compound & system & theory & remark & result \\
\hline
the (22-47) twin boundary in WC-type TaN & - & PBEsol + Landauer transport & the same calculation in r2SCAN missed its lab check on pure metals' clean boundaries; a lower structure may exist; sensitive to the cell, as the crystal has few channels & specific resistance 44.3 fΩ m²; mean electron reflection probability 61.4 %; Landauer conductance per area 0.01386 ×10¹⁵ S/m² \\
the bcc Mo(110) / AlAu2-terminated P21/m AuAl(101) junction & listed from the bottom up, matched at 13:3 surface cells, strained by up to 1.7%, each crystal's close-packed rows turned from the last one's by 6° & r²SCAN + Landauer transport & this method missed its lab check on sharp joins of pure metals; an idealized interface; a layer is distorted or partly rebuilt; may not be converged; a lower structure may exist & specific resistance 2.57 fΩ m² \\
Σ3 (110) twist grain boundary in rock-salt HfN & - & PBEsol + spin-orbit coupling + Landauer transport & the same calculation in r2SCAN missed its lab check on pure metals' clean boundaries & specific resistance 2.49 fΩ m²; mean electron reflection probability 73.8 %; Landauer conductance per area 0.2963 ×10¹⁵ S/m² \\
Ru(0001)/OsAl(110) contact with hcp Ru below and CsCl-type OsAl above & bottom → top, 10:5 surface cells, ε$_{max}$ = 2.4%, close-packed rows ∥ & PBEsol + Landauer transport & the same calculation in r2SCAN missed its lab check on sharp joins of pure metals; an idealized interface & specific resistance 1.01 fΩ m²; mean electron reflection probability (incident from the lower Ru) 64.1 %; mean electron reflection probability (incident from the upper OsAl) 56.5 %; Landauer conductance per area 0.5976 ×10¹⁵ S/m² \\